{"formula": "RuNi₂Cu₂(112̄0) slab", "sg": "No. 166", "case": "5.1 Å slab", "xc": "WC", "work function [eV]": 4.33}
{"formula": "Mg₃YCu₈", "sg": "No. 8", "case": "Mn_Cu (site 1 of 4), 1 out of 24", "xc": "HSE06 hybrid DFT", "remark": "doubtful: it includes the strain energy of another functional's geometry", "substitution energy [eV]": 0.56}
{"formula": "Pd₈AgZn₂(100) slab", "sg": "No. 12", "case": "6.5 Å slab", "xc": "GGA-PBEsol", "surface energy [J/m²]": 1.82}
{"formula": "V₂W₅", "sg": "No. 12", "xc": "HSE06 hybrid DFT", "remark": "doubtful: it includes the strain energy of another functional's geometry", "formation energy [eV per atom]": -0.10}
{"formula": "CaY2As2", "sg": "P4/mbm", "xc": "GGA-PBEsol", "volume [Å³ per atom]": 23.6}
{"formula": "GeAs₂", "sg": "No. 55", "case": "two-dimensional crystal, thickness of 2 layers", "xc": "r²SCAN+D3(BJ)-ATM", "mean electron effective mass [electron masses]": 0.19}
{"formula": "Sr₃Pd₂As₃(110) slab", "sg": "No. 63", "case": "8.1 Å slab", "xc": "rev-vdW-DF2", "density of states within about 0.2 eV of the Fermi level [states/eV per atom]": 0.620}
{"formula": "Ga2Te2BrI", "sg": "Cm", "case": "neutral He interstitial, 36-atom cell, from the pure elements", "xc": "r²SCAN+D3(BJ)", "formation energy [eV]": 0.22}
{"formula": "Pt₅S₅Se₃Te₂", "sg": "No. 156", "case": "Bi_Se (site 1 of 3), 1 out of 9", "xc": "r2SCAN meta-GGA", "density of states within about 0.4 eV of the Fermi level [states/eV per atom]": 0.285}
{"formula": "Cr16CoNi", "sg": "C2/m", "xc": "PBEsol+DMFT", "largest lasting moment of a d shell in the paramagnet [μB]": 0.792, "largest instantaneous moment of a d shell [μB]": 1.997, "mass enhancement of the quasiparticles": 1.531}
{"formula": "HfZrN2", "sg": "P63/mmc", "case": "(11-20) surface, 7.9 Å film", "xc": "GAM", "calculated band gap [eV]": 0.00}
{"formula": "HfZr3N4", "sg": "P-6m2", "case": "neutral Hf-on-Zr antisite (site 2 of 2), 32-atom cell", "xc": "r²SCAN+D3(BJ)-ATM", "density of states within about 0.4 eV of the Fermi level [states/eV per atom]": 0.249}
{"formula": "In2GaAl3N6", "sg": "Pm", "case": "neutral N interstitial, 24-atom cell", "xc": "r2SCAN meta-GGA", "net spin moment of the cell [μB]": 1, "largest spin moment on one atom [μB]": 0.414}
{"formula": "NaBiTi₂O₆", "sg": "No. 99", "case": "Ge_Bi, 1 out of 4", "xc": "r²SCAN+rVV10", "net spin moment of the cell [μB]": 1, "largest spin moment on one atom [μB]": 0.199}
{"formula": "RhPCl₂", "sg": "No. 156", "case": "two-dimensional crystal, thickness of 2 layers", "xc": "HSE06+D3", "cleavage energy [J/m²]": 0.23}
{"formula": "B₅P₂AsSb₂", "sg": "No. 160", "case": "Bi_Sb (site 2 of 2), 1 out of 6", "xc": "HSE06 hybrid DFT", "calculated widest gap near the Fermi level [eV]": 0.919, "calculated gap between filled and empty levels [eV]": 0.919}
{"formula": "Ga2NAs", "sg": "R3m", "case": "S substituting for N, 1 in 7", "xc": "optB88-vdW", "density of states within about 0.4 eV of the Fermi level [states/eV per atom]": 0.120}
{"formula": "Hf6MoAl", "sg": "I4/mmm", "case": "(100) surface, 11.3 Å film", "xc": "HSE06 hybrid DFT", "density of states within about 0.2 eV of the Fermi level [states/eV per atom]": 0.641}
{"formula": "NbCo3", "sg": "Pmmn", "xc": "OFR2", "density of states within about 0.2 eV of the Fermi level [states/eV per atom]": 1.002, "spin polarisation near the Fermi level [%]": -35.61, "largest spin moment on one atom [μB]": 0.789}
{"formula": "Ba2SrWO6", "sg": "C2/m", "case": "(010) surface, 6.0 Å film", "xc": "HSE06 hybrid DFT", "calculated smallest direct gap [eV]": 3.526}
{"formula": "CoNi(101̄1) slab", "sg": "No. 166", "case": "8.5 Å slab", "xc": "r²SCAN+rVV10", "density of states within about 0.2 eV of the Fermi level [states/eV per atom]": 0.955, "spin polarisation near the Fermi level [%]": -70.72, "largest spin moment on one atom [μB]": 2.028}
{"formula": "BaZn₂Si₂", "sg": "No. 139", "xc": "GGA-PBEsol", "density of states within about 0.4 eV of the Fermi level [states/eV per atom]": 0.190}
{"formula": "Sn5CdTe3Se3", "sg": "P1", "xc": "PET-MAD-S 1.6 (machine-learned potential)", "shear modulus (Hill average) [GPa]": 15.36, "Young's modulus (Hill average) [GPa]": 38.52, "highest zone-centre vibration of the computed cell [cm⁻¹]": 151.3, "Poisson's ratio (Hill average)": 0.254, "longitudinal speed of sound in a polycrystal [km/s]": 2.781, "transverse speed of sound in a polycrystal [km/s]": 1.597}
{"formula": "Cd₂AgInS₄", "sg": "No. 8", "xc": "HSEsol", "calculated band gap [eV]": 1.13}
{"formula": "Cd₄HgSTe₄", "sg": "No. 160", "xc": "Stillinger-Weber (force field)", "shear modulus (Hill average) [GPa]": 21.03, "Young's modulus (Hill average) [GPa]": 54.71, "elastic constant C11 [GPa]": 76.08, "elastic constant C12 [GPa]": 31.89, "elastic constant C13 [GPa]": 29.18, "elastic constant C33 [GPa]": 79.78}
{"formula": "Y₂Sc₅N₇(100) slab", "sg": "No. 12", "case": "10.2 Å slab", "xc": "HISS+SOC", "remark": "doubtful: it includes the strain energy of another functional's geometry", "surface energy [J/m²]": 1.52}
{"formula": "BaSrAg₈Zn₂", "sg": "No. 187", "xc": "optB86b-vdW", "remark": "doubtful: it includes the strain energy of another functional's geometry", "energy of mixing from SrAg4Zn and BaAg4Zn in the P-6m2 structure [meV/atom]": -0.282}
{"formula": "MgCdS₂(010) slab", "sg": "No. 26", "case": "21.1 Å slab", "xc": "HSE06 hybrid DFT", "calculated band gap [eV]": 3.24}
{"formula": "YPt₂In(010) slab", "sg": "No. 11", "case": "6.5 Å slab", "xc": "r2SCAN meta-GGA", "surface energy [J/m²]": 1.39}
{"formula": "SrRhGe₂Si", "sg": "No. 107", "case": "neutral v_Si, supercell of 45 atoms", "xc": "HSE06 hybrid DFT", "density of states within about 0.4 eV of the Fermi level [states/eV per atom]": 0.312}
{"formula": "Ti2MoCu", "sg": "P4/mmm", "case": "(110) surface, 4.5 Å film", "xc": "HSE06 hybrid DFT", "work function [eV]": 4.21}
{"formula": "Ta₂WCo₉", "case": "(0001) slab, roughly 12 Å in thickness, a {111} face of the cubic parent, outermost cobalt substituted with iridium", "xc": "r2SCAN meta-GGA", "work function [eV]": 5.19}